Simulation summary

Ag3AsS4 (space group I-42m), Se substituting for S, 1 in 32 | HSE06 | calculated widest DOS gap near the Fermi level E_F: 1.555 eV | calculated energy gap between occupied and unoccupied states: 1.555 eV
Ag6TaNbS8 (space group P-4m2), neutral antisite Nb on the Ag sublattice (Nb(Ag)) (site 2 of 3), 32-atom cell, μ_i = μ_i(pure element) | PET-MAD-S 1.6 (machine-learned potential) | formation enthalpy: -0.23 eV
TiAl3-type Pd3In | AM05 (remark: doubtful: the average over energy may be far from the value at the Fermi level itself, and can even change the other way) | DOS within ~0.4 eV of E_F: 0.599 states/eV per atom
AuCoO2 (space group R-3m), neutral Co vacancy, 28-atom cell, from the pure elements | BLYP (remark: doubtful: it includes the strain energy of another functional's geometry) | formation enthalpy: 2.93 eV